Simulation summary

Mo3ReS8 (Pmm2), chlorine-for-sulfur substitution (ClS) (site 4 of 4), 6.25% Cl doping
functional: DFT (LDA)
remark: doubtful: the average over energy may be far from the value at the Fermi level itself, and can even change the other way
density of states within about 0.4 eV of the Fermi energy: 0.350 states/eV per atom